{"compound": "4H-silicon carbide", "system": "4H, isotropic average", "method": "HSE06 (partly with r2SCAN force constants) + Boltzmann transport (3- and 4-phonon scattering)", "remark": "not checked against measurements", "lattice thermal conductivity at 300 K (isotopically pure) [W/(m K)]": 537}